Computed values

r2SCAN gives a neutral native Ga interstitial (Ga_i) in Ga8CoY2 (P4/mmm) (periodic cell with 33 atoms) a DOS within ~0.4 eV of E_F of 0.346 states/eV per atom.
PBEsol predicts that Co2IrNiSi4 (Pm) has a DOS within ~0.4 eV of E_F of 0.394 states/eV per atom.
r2SCAN gives rutile vanadium(IV) oxide (P42/mnm) a DOS within ~0.4 eV of E_F of 0.724 states/eV per atom.
PBEsol gives an atomically thin sheet of WTaS4 a DOS within ~0.4 eV of E_F of 0.408 states/eV per atom.